Task: estimate the r2SCAN+U result for Mn2WO5 in I41/amd, tetragonal.
Answer: formation energy -2.04 eV per atom

Task: estimate the rev-vdW-DF2 result for SnS in Ama2, orthorhombic.
Answer: formation energy -0.53 eV per atom
Measurements on SnS (Pnma) find a formation enthalpy of -100 kJ/mol, or -0.5182 eV/atom (298 K).

Q: What does r2SCAN+rVV10 give for vacancy-ordered double perovskite Rb2SnBr6?
A: The formation energy is -1.40 eV per atom.

Q: What does r2SCAN+D3 give for SiH4 in I-42m, tetragonal?
A: The formation energy is 0.00 eV per atom.

Task: estimate the DFT (PBE) result for Ta3W3B2P4 in Amm2, orthorhombic (spin-unpolarized).
Answer: formation energy -0.61 eV per atom

Q: What does HSEsol give for Cu2CdGeTe4 in I-42m?
A: The formation energy is -0.27 eV per atom.

Q: What does r2SCAN meta-GGA give for SmAg2In in Fm-3m?
A: The formation energy is -0.42 eV per atom.

Task: estimate the r2SCANh result for zinc blende LiBr.
Answer: formation energy -1.77 eV per atom
As measured, LiBr (NaCl type, Fm-3m) has a formation enthalpy of -83.9 kcal/mol (298 K).

Q: What does r2SCAN meta-GGA give for LiTaNb in Cmme?
A: The formation energy is 0.07 eV per atom.

Q: What does HSE06 hybrid DFT give for CuSbOS in Pmn21, orthorhombic?
A: The formation energy is -0.62 eV per atom.

Q: What does r2SCAN meta-GGA give for Zr6Co2Cu in I4/mcm (no spin)?
A: The formation energy is -0.14 eV per atom.

Task: estimate the r2SCAN meta-GGA result for Li2ZrWO6 in R3.
Answer: formation energy -2.77 eV per atom

Task: estimate the r2SCAN meta-GGA result for Li4Cu2NiO5 in Pmmm, orthorhombic.
Answer: formation energy -1.45 eV per atom

Task: estimate the r2SCAN meta-GGA result for BaFeAs2 in P21/m, monoclinic.
Answer: formation energy -0.76 eV per atom

Q: What does r2SCAN+rVV10 give for CuNbS3 in P21/m, monoclinic?
A: The formation energy is -0.84 eV per atom.

Task: estimate the DFT (PBE) result for Na3CO2I3 in C2/m, monoclinic.
Answer: formation energy -1.29 eV per atom

Task: estimate the r2SCAN meta-GGA result for CsCu4S4I in Cmmm.
Answer: formation energy -0.44 eV per atom

Task: estimate the DFT (PBE) result for EuTiO3 in Pm-3m.
Answer: formation energy -3.14 eV per atom

Q: What does DFT (PBEsol) give for Ag3Co(CN)6 in C2/m?
A: The formation energy is 0.44 eV per atom.

Task: estimate the r2SCAN meta-GGA result for NaCuFe2O4 in P21, monoclinic.
Answer: formation energy -1.45 eV per atom

Q: What does DFT (PBE) give for TaVOs4Ga2 in P4/mmm, tetragonal?
A: The formation energy is -0.24 eV per atom.

Q: What does r2SCAN+rVV10 give for RbOCN in Ama2, orthorhombic?
A: The formation energy is -1.11 eV per atom.

Task: estimate the r2SCAN+U result for Na2VIO7 in P-1, triclinic.
Answer: formation energy -1.52 eV per atom

Task: estimate the r2SCAN+U result for hexagonal delafossite AgFeO2.
Answer: formation energy -1.17 eV per atom

Task: estimate the r2SCAN meta-GGA result for Ru2GaAl3 in C2, monoclinic.
Answer: formation energy -0.69 eV per atom

Task: estimate the DFT (PBE) result for YCu4Al8 in I4/mmm, tetragonal.
Answer: formation energy -0.31 eV per atom

Q: What does r2SCAN meta-GGA give for K4Li2Sc4S9 in P3m1, trigonal (spin-unpolarized)?
A: The formation energy is -1.90 eV per atom.

Task: estimate the HSE06 hybrid DFT result for AgAu3Se2 in R-3m.
Answer: formation energy -0.06 eV per atom

Task: estimate the r2SCAN meta-GGA result for KSiH3 in R3m, rhombohedral.
Answer: formation energy -0.16 eV per atom

Q: What does DFT (PBEsol) give for LaNi2H7 in Amm2, orthorhombic?
A: The formation energy is -0.39 eV per atom.

Task: estimate the r2SCAN+U result for NaFeF4 in I41md, tetragonal.
Answer: formation energy -2.75 eV per atom

Task: estimate the r2SCAN+rVV10 result for RaThBr6 in P42/mcm.
Answer: formation energy -2.08 eV per atom